formula & symmetry & theory & remark & ΔE_f [eV per atom] \\
\hline
Be1 Cu1 P1 & F-43m, No. 216 & RPA@r2SCAN & - & -0.2 \\
Cs1 N2 P1 & Fd-3m, No. 227 & r²SCAN & - & -0.5 \\
As1 B3 Ga1 N3 & R3m, No. 160 & LDA & doubtful: it includes the strain energy of another functional's geometry & -0.5 \\
Au2 In1 Zr3 & P4/mmm, No. 123 & LDA & - & -0.5 \\
PdAl6Ge2 & P-62m & HSE06 & doubtful: it includes the strain energy of another functional's geometry & -0.2 \\
B3 C1 Nb2 Zr4 & C2, No. 5 & PET-OMAD-S (machine-learned potential) & - & -0.5 \\
ordered HgSe0.2Te0.8 & Imm2, No. 44 & vdW-DF-cx & - & -0.1 \\
Ti2W2GeSi & P4mm & HSE06 & - & -0.4 \\
C2 Rh1 Y1 & Amm2, No. 38 & r²SCAN & - & -0.5 \\
ordered Sn0.5Ge1.5C & P3m1, No. 156 & OFR2 & - & 0.6 \\
Ga1 Mg1 Pt2 & P4/mmm, No. 123 & HSE06 & - & -0.9 \\
F6 Ni1 Pt1 & R-3, No. 148 & RPA@r2SCAN & - & -1.6 \\
Ge2S3 & C2/m & LDA & - & -0.4 \\
Cu8SF6 & R-3 & PET-MAD-S 1.6 (machine-learned potential) & - & -1.0 \\
Li2Ta2SeS3 & P3m1 & AM05 & doubtful: it includes the strain energy of another functional's geometry & -1.2 \\
C6 Ta5 Ti1 & P-3m1, No. 164 & PBEsol & - & -0.7 \\
Cs1 Lu1 S2 & P63/mmc, No. 194 & MACE-MPA-0 (machine-learned potential) & - & -1.8 \\
C2 S1 V4 Zn1 & P-6m2, No. 187 & r2SCAN+SOC & - & -0.7 \\
Ru3PtAl4 & Pmmm & RPA@r2SCAN & - & -0.8 \\
Ga3 La1 Ni1 & I4mm, No. 107 & HSE06 & - & -0.7 \\
Ca2 S1 Se4 Zn3 & R3m, No. 160 & PBEsol & - & -1.0 \\
ordered Hf0.5Zr1.5Ga & Fmm2, No. 42 & SCAN & doubtful: it includes the strain energy of another functional's geometry & -0.5 \\
BaSnO3 (barium metastannate) & R-3c, No. 167 & LDA & doubtful: it includes the strain energy of another functional's geometry & -2.7 \\
ZrAg2In4 & P4/mmm & LDA & - & -0.2 \\